First-principles data

[DFT (r2SCAN)] amorphous indium-zinc oxide (1:5 In:Zn), Zn atom (bonded to 4 O; 3.21 Å from the defect) at interstitial H (charge -1; as H on metal; nearest metals Zn at 1.7 Å, Zn at 1.7 Å, Zn at 2.9 Å, Zn at 3.1 Å and Zn at 3.2 Å) (remark: such values missed their lab check; a learned potential made the glass; usually not the lowest form at this charge): ⁶⁷Zn quadrupole coupling constant (C_Q) = -22.7 MHz, electric field gradient asymmetry parameter = 0.64